CH2F2 adsorbed on the bare (111) facet of Ir, non-dissociative adsorption, θ = 0.98 nm⁻²; vdW-DF2 (remark: the same calculation in r2SCAN+rVV10 missed its lab check); adsorption energy, negative when adsorption is favourable -0.22 eV
HCN on hydroxylated α-Al2O3(0001) with 15.3 bridging OH per nm², non-dissociative adsorption, θ = 0.73 nm⁻²; HSE06-D3//r2SCAN+rVV10 (remark: not checked against measurements); adsorption energy, negative when adsorption is favourable -0.46 eV
Si(100)-(2×1) with one Br on each dimer atom and adsorbed HCl, non-dissociative adsorption, θ = 0.85 nm⁻²; RPA@PBEsol//r2SCAN+rVV10 (remark: not checked against measurements); adsorption energy, negative when adsorption is favourable -0.13 eV
CO adsorbate on Ru(10-15); RPBE//rev-vdW-DF2 (remark: the same calculation in rev-vdW-DF2 missed its lab check); surface binding energy of the adsorbate, Eb (negative if bound) -1.42 eV; energy of formation from CH4(g), H2O(g) and H2(g) 1.30 eV
W(NtBu)2(NMe2)2 adsorbed on hydroxylated monoclinic HfO2(-111), with 2.3 terminal OH, 2.3 bridging OH and 2.3 H2O per nm², non-dissociative adsorption, θ = 0.57 nm⁻²; ωB97M-V//r2SCAN+rVV10 (remark: not checked against measurements); adsorption energy, negative when adsorption is favourable -1.17 eV
MoO2Cl2 adsorbed on bare Cu(111), coverage 1.14 per nm², intact; r2SCAN+rVV10 (remark: this method missed its lab check; partly dissociated, with a bond stretched by over 18%; at best metastable, as a reacted form is lower in r2SCAN+rVV10); adsorption energy, negative when adsorption is favourable -1.47 eV
SiH3Cl adsorbed on hydroxylated anatase TiO2(001), with 4.7 terminal OH per nm², coverage 0.78 per nm², intact; ωB97M-V//r2SCAN+rVV10 (remark: not checked against measurements; partly dissociated, with a bond stretched by over 18%; the real surface's reconstruction is left out); adsorption energy, negative when adsorption is favourable -0.71 eV
acetone adsorbed on amorphous SiO2 with 4.1 Si-CH3 per nm², non-dissociative adsorption, θ = 0.69 nm⁻²; RPBE-D3//r2SCAN+rVV10 (remark: not checked against measurements; one small patch, and a learned potential made the glass; at best metastable, as a reacted form is lower in r2SCAN+rVV10); adsorption energy, negative when adsorption is favourable -0.49 eV
Br-precovered Mo(110) (6.2 Br per nm²) with adsorbed SiH4, supercell area of 1.12 nm²; optB88-vdW//rev-vdW-DF2 (remark: the same calculation in rev-vdW-DF2 missed its lab check on clean surfaces; an adsorbed state may be short-lived; it may split as it lands); surface binding energy of the adsorbate, Eb (negative if bound) -1.07 eV; change in adsorption energy relative to the clean surface (positive = weaker binding) 1.19 eV
CH2NH adsorbate on Pt(111); rev-vdW-DF2 (remark: this method missed its lab check); surface binding energy of the adsorbate, Eb (negative if bound) -1.57 eV; energy of formation from CH4(g), NH3(g) and H2(g) 0.84 eV
Rh(C2H4)2(acac)(ads) on Rh(111), acac: acetylacetonate; rev-vdW-DF2 (remark: this method missed its lab check); surface binding energy of the adsorbate, Eb (negative if bound) -2.46 eV; formation energy referenced to solid Rh and gas-phase CH4, H2O and H2 7.63 eV
trisilylamine adsorbed on TiN(111), with a full layer of O in the places of the next N, non-dissociative adsorption, θ = 1.08 nm⁻²; r2SCAN+rVV10 (remark: not checked against measurements; an idealized termination); adsorption energy, negative when adsorption is favourable -0.53 eV
TiF4 on Si/Ti-terminated Ti5Si3(0001); optB88-vdW//rev-vdW-DF2 (remark: the same calculation in rev-vdW-DF2 missed its lab check; the program warned about an electronic state); surface binding energy of the adsorbate, Eb (negative if bound) -2.53 eV; formation energy (reference species: Ti(s), HF(g), H2(g)) -8.52 eV
C2H6 adsorbed on Si-terminated HfSi(210) (axes b < c < a); optB88-vdW//rev-vdW-DF2 (remark: the same calculation in rev-vdW-DF2 missed its lab check); surface binding energy of the adsorbate, Eb (negative if bound) -0.45 eV; formation energy referenced to gas-phase CH4 and H2 0.26 eV
Al(N(CH3)2)2(acac) adsorbed on Al-terminated RuAl(100), acac: acetylacetonate; rev-vdW-DF2 (remark: this method missed its lab check); surface binding energy of the adsorbate, Eb (negative if bound) -3.39 eV; E_f [Al(s)/CH4(g)/H2O(g)/NH3(g)/H2(g) references] 3.41 eV
Ta(NtBu)(NEt2)3 adsorbed on β-Si3N4(0001) with 6.0 NH2 and 6.0 NH per nm², non-dissociative adsorption, θ = 0.67 nm⁻²; rev-vdW-DF2//r2SCAN+rVV10 (remark: not checked against measurements); adsorption energy, negative when adsorption is favourable -0.81 eV
H2 adsorbed on W(110)-(2×1)-O with 0.5 ML O in threefold hollows, non-dissociative adsorption, θ = 0.88 nm⁻²; vdW-DF2 (remark: not checked against measurements; at best metastable, as a reacted form is lower in r2SCAN+rVV10); adsorption energy, negative when adsorption is favourable -0.06 eV
CH3CH2CH3 adsorbed on Si-terminated C49-TiSi2(021) (axes a < c < b); r2SCAN+rVV10//rev-vdW-DF2 (remark: the same calculation in rev-vdW-DF2 missed its lab check); surface binding energy of the adsorbate, Eb (negative if bound) -0.28 eV; formation energy referenced to gas-phase CH4 and H2 1.23 eV
HfCl4 adsorbed on fluorinated monoclinic ZrO2(-111), with 18.0 F per nm², coverage 0.75 per nm², intact; RPA+rSE@PBEsol//r2SCAN+rVV10 (remark: not checked against measurements; the surface is metastable, as it has a lower form; a bond of the surface opens); adsorption energy, negative when adsorption is favourable -0.94 eV
acetic acid adsorbed on bare α-MoO3(010), non-dissociative adsorption, θ = 0.77 nm⁻²; ωB97M-V//r2SCAN+rVV10; adsorption energy, negative when adsorption is favourable -0.52 eV
HCN adsorbed on Si-terminated TiSi(210) (axes b < c < a); optB88-vdW//rev-vdW-DF2 (remark: the same calculation in rev-vdW-DF2 missed its lab check); surface binding energy of the adsorbate, Eb (negative if bound) -1.73 eV; energy of formation from CH4(g), NH3(g) and H2(g) 1.37 eV
SiF2 adsorbed on Si-terminated PtSi(011) (axes b < a < c); r2SCAN+rVV10//rev-vdW-DF2 (remark: the same calculation in rev-vdW-DF2 missed its lab check); surface binding energy of the adsorbate, Eb (negative if bound) -2.29 eV; energy of formation from HF(g), SiH4(g) and H2(g) -3.15 eV
SiF4 adsorbed on Si-terminated tetragonal MoSi2(112); r2SCAN+rVV10//rev-vdW-DF2 (remark: the same calculation in rev-vdW-DF2 missed its lab check); surface binding energy of the adsorbate, Eb (negative if bound) -0.26 eV; energy of formation from HF(g), SiH4(g) and H2(g) -5.80 eV
ZnEt2 adsorbed on Si0.5Ge0.5(100)-(2×1), with one Cl on each dimer atom, coverage 0.82 per nm², intact; rev-vdW-DF2//r2SCAN+rVV10 (remark: not checked against measurements; one random arrangement of the alloy; at best metastable, as a reacted form is lower in r2SCAN+rVV10); adsorption energy, negative when adsorption is favourable -0.35 eV